DFT results

When a pair made of a lanthanum dopant on a hafnium site and a tungsten dopant on a hafnium site in HfZrO4 (space group No. 7) (polar orthorhombic phase, Hf and Zr in alternate (001) planes, charge -2, spin 3/2, about C1 symmetry, nucleus: Zr with 7 O at 2.08 to 2.22 Å, 3.43 Å from the atom with the most spin) is calculated with DD-PBE0 on HSE06 geometries (remark: hardly checked against measurements for such a metal; the isotropic part lacks core polarization), the axial ⁹¹Zr hyperfine coupling b (A∥ = a + 2b) is -0.36 MHz.
We ran DD-PBE0 on HSE06 geometries on a pair made of a lanthanum dopant on a zirconium site and an oxygen vacancy defect in monoclinic ZrO2 (charge -2, spin 1/2, on the O site with 3 Zr at a mean 2.09 Å, about C1 symmetry, nucleus: Zr with 6 O at 2.05 to 2.35 Å, 3.31 Å from the atom with the most spin) (remark: hardly checked against measurements for such a metal; the orbital term is left out, and may be large; the isotropic part lacks core polarization) and found that its axial ⁹¹Zr hyperfine coupling b (A∥ = a + 2b) is 2.99 MHz.
When a pair made of a zirconium dopant on a lanthanum site and the oxygen self-interstitial in A-type La2O3 (charge 0, spin 1/2, about Cs symmetry, nucleus: Zr with 5 O at 2.01 to 2.13 Å, part of the defect, 3.33 Å from the atom with the most spin) is calculated with r²SCAN on HSE06 geometries (remark: this charge is never the stable one; the isotropic part lacks core polarization; in a test radical the isotropic part was over 25% off the all-electron value), the axial ⁹¹Zr hyperfine coupling b (A∥ = a + 2b) is -2.33 MHz.
When a pair made of a lithium dopant on a gallium site and a zirconium dopant on a gallium site in monoclinic Ga2O3 (charge 0, spin 1/2, on the Ga site with 4 O at a mean 1.84 Å and the Ga site with 6 O at a mean 2.00 Å, about C1 symmetry, nucleus: Zr with 6 O at 1.92 to 2.29 Å, part of the defect, 4.48 Å from the atom with the most spin) is calculated with DFT-HSE06 (remark: the isotropic part lacks core polarization), the axial ⁹¹Zr hyperfine coupling b (A∥ = a + 2b) is -0.15 MHz.
When a pair made of a lanthanum dopant on an aluminum site and a zirconium dopant on an aluminum site in α-Al2O3 (charge +2, spin 1/2, about C1 symmetry, nucleus: Zr with 6 O at 2.00 to 2.10 Å, part of the defect, 5.41 Å from the atom with the most spin) is calculated with DFT-HSE06 (remark: the isotropic part lacks core polarization), the axial ⁹¹Zr hyperfine coupling b (A∥ = a + 2b) is -0.05 MHz.
When a pair made of a fluorine dopant on an oxygen site and a zirconium dopant on an yttrium site in cubic Y2O3 (space group No. 206) (charge -1, spin 1/2, on the Y site with 6 O at a mean 2.28 Å, about C1 symmetry, nucleus: Zr with 5 O at 2.07 to 2.44 Å, part of the defect, 3.94 Å from the atom with the most spin) is calculated with PBEsol on HSE06 geometries (remark: hardly checked against measurements for such a metal; the isotropic part lacks core polarization), the axial ⁹¹Zr hyperfine coupling b (A∥ = a + 2b) is -0.33 MHz.
When a pair made of a nitrogen dopant on an oxygen site and a nitrogen dopant on an oxygen site in zircon (ZrSiO4) (charge +1, spin 1/2, about C1 symmetry, nucleus: Zr with 7 O at 2.10 to 2.29 Å and 1 N at 2.43 Å, 3.3 Å from the atom with the most spin) is calculated with PBEsol on HSE06 geometries (remark: a lower, rearranged state exists; the isotropic part lacks core polarization), the axial ⁹¹Zr hyperfine coupling b (A∥ = a + 2b) is -6.24 MHz.
We ran DFT-HSE06 on a pair made of a niobium dopant on a hafnium site and a zirconium dopant on a hafnium site in monoclinic HfO2 (charge -1, spin 1, about C1 symmetry, nucleus: Zr with 7 O at 1.99 to 2.28 Å, part of the defect, 3.92 Å from the atom with the most spin) (remark: hardly checked against measurements for such a metal; the isotropic part lacks core polarization) and found that its axial ⁹¹Zr hyperfine coupling b (A∥ = a + 2b) is 0.40 MHz.
We ran PBEsol on HSE06 geometries on Zr on Al's site next to interstitial H in wurtzite AlN (space group P63mc) (charge -1, spin 1/2, about Cs symmetry, nucleus: Zr with 1 H at 1.85 Å and 5 N at 2.09 to 2.81 Å, part of the defect and with the most spin) (remark: hardly checked against measurements for such a metal; the orbital term is left out, and may be large; the isotropic part lacks core polarization) and found that its axial ⁹¹Zr hyperfine coupling b (A∥ = a + 2b) is -13.1 MHz.